Simulation summary

Within r2SCAN+rVV10, Pd on Al's site in AlSb (space group F-43m) (remark: the spin is unsure) is found to have a number of unpaired electrons in the 0 charge state of 1, a number of unpaired electrons in the -2 charge state of 1, a number of unpaired electrons in the -3 charge state of 0.0, a local magnetic moment on the Pd atom in charge state 0, within its PAW sphere of 0.26 μB and a local magnetic moment on the Pd atom in charge state -2, within its PAW sphere of 0.28 μB.

A Sr atom occupying a Zr lattice site in ordered Hf0.5Zr0.5O2 (space group P21) (an ordered alloy) was studied in DFT-r2SCAN, where its number of unpaired electrons in the +2 charge state equals 0.0, its number of unpaired electrons in the 0 charge state equals 0.0, its number of unpaired electrons in the -1 charge state equals 1 and its number of unpaired electrons in the -2 charge state equals 0.0.

Within DFT-r2SCAN, a Zn atom occupying an Al lattice site in ordered In0.25Al0.75P (space group P-43m) (an ordered alloy) (remark: the spin is unsure) is found to have a number of unpaired electrons in the +1 charge state of 2, a number of unpaired electrons in the 0 charge state of 1, a number of unpaired electrons in the -1 charge state of 0.0, a local magnetic moment on the Zn atom in charge state +1, within its PAW sphere of 0.07 μB and a local magnetic moment on the Zn atom in charge state 0, within its PAW sphere of 0.04 μB.

Within DFT-r2SCAN, Br on P's site in Ga3AlP4 (space group P-43m) (an ordered alloy) is found to have a number of unpaired electrons in the +2 charge state of 0.0, a number of unpaired electrons in the +1 charge state of 1, a number of unpaired electrons in the 0 charge state of 0.0 and a local magnetic moment on the Br atom in charge state +1, within its PAW sphere of 0.01 μB.